DFT results

Within GGA-PBEsol, a sheet of TaS2 (remark: without LO-TO splitting) is found to have a highest zone-center phonon frequency of 377 cm-1.
Within GGA-PBEsol, SnGe [C2/m] (+2.25% biaxial strain in the (001) plane, other dimensions held) (remark: without LO-TO splitting) is found to have a highest zone-center phonon frequency of 153 cm-1.
HgBe2S3 [P63mc] was studied in MACE-MPA-0 (machine-learned potential) (remark: without LO-TO splitting), where its highest zone-center phonon frequency equals 595 cm-1.
Within GGA-PBE, SnSiC2 [P63mc] (-1.5% uniaxial strain along [0001]) (remark: without LO-TO splitting) is found to have a highest zone-center phonon frequency of 877 cm-1.
Al4PAs3 [Pmm2] (+3% biaxial strain in the (001) plane, other dimensions held) was studied in GGA-PBEsol (remark: without LO-TO splitting), where its highest zone-center phonon frequency equals 382 cm-1.
Within DFT-LDA, C [Fd-3m] (-3% uniaxial strain along [001]) (remark: without LO-TO splitting) is found to have a highest zone-center phonon frequency of 1367 cm-1. When unstrained C (diamond, Fd-3m) is measured, the highest zone-centre phonon is 1332 cm⁻¹ (single crystal, T2g, Raman).
Pd3PtNiSi5 [P4mm] was studied in PET-OMat-S (machine-learned potential) (remark: without LO-TO splitting), where its highest zone-center phonon frequency equals 352 cm-1.
Within GGA-PBEsol, chalcopyrite NaPN2 [I-42d] (-1.6% biaxial strain in the (001) plane) (remark: without LO-TO splitting) is found to have a highest zone-center phonon frequency of 1100 cm-1.
Cs2LiSbI6 [Fm-3m] (at 6 GPa) was studied in GGA-PBEsol (remark: without LO-TO splitting), where its highest zone-center phonon frequency equals 345 cm-1.
SnSi7C5Ge3 [Pm] was studied in PET-OMat-S (machine-learned potential) (remark: without LO-TO splitting), where its highest zone-center phonon frequency equals 752 cm-1.
An isolated sheet of lead(II) selenide (PbSe) (+1.2% biaxial strain in its plane) was studied in PET-OMAD-S (machine-learned potential) (remark: without LO-TO splitting), where its highest zone-center phonon frequency equals 168 cm-1.
Within MEAM (force field), Co3Pd [C2/m] (remark: without LO-TO splitting) is found to have a highest zone-center phonon frequency of 324 cm-1.